{"compound": "Ir2Si3", "space_group": "Pbcn", "method": "r²SCAN", "density [g/cm^3]": 9.91, "energy relative to competing phases [meV atom⁻¹]": 249, "crystal binding energy relative to isolated atoms [eV/atom]": 6.09, "total DOS at the Fermi energy [per eV per atom]": 0.13}
{"compound": "Ti3O2", "space_group": "C2/m", "method": "r2SCAN+U", "total magnetic moment per atom [μ_B/atom]": 0.00}
{"compound": "Fe2ScSbS5", "space_group": "P2_1/c", "method": "r2SCAN+rVV10", "highest magnetic moment on any atom [μ_B]": 3.39, "J_s [T]": 0.00, "energetic preference for ferromagnetism over the lowest-lying alternative ordering [meV per magnetic atom]": -63}
{"compound": "W5Si2", "space_group": "I4/mmm", "method": "r²SCAN", "density [g/cm^3]": 15.61, "energy relative to competing phases [meV atom⁻¹]": 2, "crystal binding energy relative to isolated atoms [eV/atom]": 7.16, "total DOS at the Fermi energy [per eV per atom]": 0.31}
{"compound": "Bi4Tc3O12", "space_group": "Aea2", "method": "HSE06", "formation energy [eV/atom]": -1.30}
{"compound": "Si2O3NH", "space_group": "R3m", "method": "r2SCAN+rVV10", "density [g/cm^3]": 1.86, "energy relative to competing phases [meV atom⁻¹]": 34, "crystal binding energy relative to isolated atoms [eV/atom]": 5.84}
{"compound": "Sr2ThSe4", "space_group": "P2_1/c", "method": "r²SCAN", "density [g/cm^3]": 5.63, "crystal binding energy relative to isolated atoms [eV/atom]": 5.00}
{"compound": "RhTiS3", "space_group": "P1", "method": "r2SCAN+rVV10", "density [g/cm^3]": 4.87, "energy relative to competing phases [meV atom⁻¹]": 28, "crystal binding energy relative to isolated atoms [eV/atom]": 5.13, "total DOS at the Fermi energy [per eV per atom]": 0.42}
{"compound": "YTiRh2H12", "space_group": "R-3m", "method": "r²SCAN", "mean atomic volume [Å3/atom]": 7.4}
{"compound": "NiGaS2", "space_group": "I2_12_12_1", "method": "r2SCAN+rVV10", "density [g/cm^3]": 4.50, "energy relative to competing phases [meV atom⁻¹]": 52, "crystal binding energy relative to isolated atoms [eV/atom]": 4.14, "total DOS at the Fermi energy [per eV per atom]": 0.07}
{"compound": "Nb6Mn6BeSi5", "space_group": "P-62m", "method": "r²SCAN", "highest magnetic moment on any atom [μ_B]": 3.05, "J_s [T]": 0.00, "unsigned degree of spin polarisation at E_F [%]": 0.00, "energetic preference for ferromagnetism over the lowest-lying alternative ordering [meV per magnetic atom]": -20}
{"compound": "Hf2GeO6", "space_group": "P2_1/c", "method": "r²SCAN", "mean atomic volume [Å3/atom]": 10.6}
{"compound": "Ni3Mo2N4", "space_group": "Pc", "method": "r²SCAN", "mean atomic volume [Å3/atom]": 10.9}
{"compound": "Ca3LaGaSb4", "space_group": "Cmc21", "method": "r²SCAN", "total magnetic moment per atom [μ_B/atom]": 0.00}
{"compound": "MgGaAlSnAs4", "space_group": "I-4", "method": "HSE06, with r2SCAN's spin-orbit correction", "calculated absorber band gap in the cell [eV]": 1.26}
{"compound": "AlMo2N5", "space_group": "P-1", "method": "r²SCAN", "density [g/cm^3]": 4.32, "energy relative to competing phases [meV atom⁻¹]": 51, "crystal binding energy relative to isolated atoms [eV/atom]": 5.54}
{"compound": "BiCuO3", "space_group": "R3c", "method": "r²SCAN", "calculated bandgap energy [eV]": 0.34}
{"compound": "Na2BaSiO4", "space_group": "P2_1/m", "method": "r²SCAN", "mean atomic volume [Å3/atom]": 14.4}
{"compound": "LiBH4", "space_group": "Pnma", "method": "r2SCANh", "mean atomic volume [Å3/atom]": 8.6}
{"compound": "CuZr2S4", "space_group": "Fd-3m", "method": "r²SCAN", "mean discharge potential against lithium with a lower cut-off of 0.05 V [V]": 0.96, "specific capacity for lithium down to 0.05 V [mAh/g]": 573, "ΔV/V (Li half-cell, discharged to 0.05 V) [%]": 72}
{"compound": "CaBeB4O8", "space_group": "P2_1", "method": "r²SCAN", "density [g/cm^3]": 3.15, "crystal binding energy relative to isolated atoms [eV/atom]": 6.56}
{"compound": "Tc2O3", "space_group": "R-3c", "method": "r²SCAN", "remark": "the magnetic order is undecided", "highest magnetic moment on any atom [μ_B]": 0.16, "J_s [T]": 0.00, "unsigned degree of spin polarisation at E_F [%]": 0.00, "energetic preference for ferromagnetism over the lowest-lying alternative ordering [meV per magnetic atom]": -0.9}
{"compound": "Ti2Mo3Al5", "space_group": "C2/m", "method": "r²SCAN", "formation energy [eV/atom]": -0.34}
{"compound": "ScTa2Os4IrB2", "space_group": "P4/mbm", "method": "r²SCAN", "modulus of elasticity in shear [GPa]": 152, "Young modulus [GPa]": 389}